First-principles data

Compound, Symmetry, Case, Theory, Remark, Result
Al-Ti compound Al2Ti, Cmmm, "Al vacancy (VAl), the 2d Al site, with the a axis shorter than b", PBEsol + defect scattering theory, not checked against measurements, residual resistivity in the dilute limit (averaged over directions) 13.8 μΩ cm per at.%
a shorted capacitor of tetragonal (P4mm) BaTiO3 (001) between SrO-ended SrRuO3(001) electrodes, -, "17 cation planes thick, ending in TiO2, cubic perovskite SrRuO3 strained to fit the film, abrupt single-domain model, with Al in place of all the outermost cations at its top interface, polarized toward the top interface, reached by spontaneous reversal from the opposite polarity, at the interface that the polarization points toward", r2SCAN+rVV10, not checked against measurements, areal density of contacts from the film's Al to the electrode's Sr 25.4 per nm²; shortest length of contacts from the film's Al to the electrode's Sr 3.29 Å; mean length of contacts from the film's Al to the electrode's Sr 3.29 Å; areal density of contacts from the film's Ba to the electrode's Sr 6.4 per nm²; shortest length of contacts from the film's Ba to the electrode's Sr 3.57 Å; mean length of contacts from the film's Ba to the electrode's Sr 3.57 Å
AlBr3 adsorbed on α-cristobalite SiO2(101) with 4.9 single silanols per nm², -, "coverage 0.61 per nm², intact", r2SCAN+rVV10, -, net Bader charge on the adsorbate 0.06 e; vacuum level shift on adsorption 0.53 eV
m-hafnium dioxide, -, "C substitutional on O (CO), charge -1, spin 1/2, on the O site with 4 Hf at a mean 2.20 Å, about C1 symmetry, nucleus: Hf with 6 O at 2.08 to 2.24 Å and 1 C at 2.20 Å, 2.2 Å from the atom with the most spin", r2SCAN on HSE06 geometries, this charge is never the stable one, net spin on the atom (in its Voronoi cell) -0.003 electrons